Computed values

the reaction CH3CH2C* → CH3CHC* + H* on Si-terminated Mo5Si3(110); harmonic transition-state theory on RPBE//rev-vdW-DF2; log10 of the forward rate constant in s⁻¹ (200 °C): 7.5; log10 of the forward rate constant in s⁻¹ (300 °C): 8.4; log10 of the forward rate constant in s⁻¹ (400 °C): 9.0; log10 of the backward rate constant in s⁻¹ (300 °C, per site at unit coverages): 8.8
H-elimination step Mo((CH3)3CN)2(N(CH3)2)2* → Mo((CH3)3CN)2(CH3NCH2)(N(CH3)2)* + H* on an Mo(321) surface carrying 16.2 B atoms nm⁻², 1.67 nm² surface supercell; harmonic transition-state theory on optB88-vdW//rev-vdW-DF2 (remark: the same calculation in rev-vdW-DF2 missed its lab check on clean surfaces' barriers; an adsorbed state may be short-lived; the barrier may be far too high, as the path may not begin at the reactant's lowest pose; only an estimate, as no saddle converged; may be too fast, as any rise to the separated fragments isn't counted); log10 of the forward rate constant in s⁻¹ (200 °C): -1.9; log10 of the forward rate constant in s⁻¹ (300 °C): 0.8; log10 of the forward rate constant in s⁻¹ (400 °C): 2.7
the reaction Al(CH3CH(CH2)CH3)3Cl* → Al(CH3CH(CH2)CH3)3* + Cl* on Al-terminated D023-ZrAl3(110); harmonic transition-state theory on r2SCAN+rVV10//rev-vdW-DF2 (remark: the same calculation in rev-vdW-DF2 missed its lab check on barriers; a reactant or product has no intact minimum); log10 of the forward rate constant in s⁻¹ (200 °C): 7.7; log10 of the forward rate constant in s⁻¹ (300 °C): 8.7; log10 of the forward rate constant in s⁻¹ (400 °C): 9.4
dissociation of Ir(acac)3* into Ir(acac)2* and acac* on Ir(111) with 23.0 preadsorbed B atoms per nm², 1.61 nm² cell, acac: acetylacetonate; harmonic transition-state theory on rev-vdW-DF2 (remark: this method missed its lab check on clean surfaces' barriers; the layer has a lower arrangement that the search missed; the search may have missed a lower arrangement of the layer; the path may rise further; only an estimate, as no saddle converged; may be too fast, as any rise to the separated fragments isn't counted); log10 of the forward rate constant in s⁻¹ (200 °C): -4.8; log10 of the forward rate constant in s⁻¹ (300 °C): -1.8; log10 of the forward rate constant in s⁻¹ (400 °C): 0.3; log10 of the reaction probability per collision from the gas (300 °C): -4.9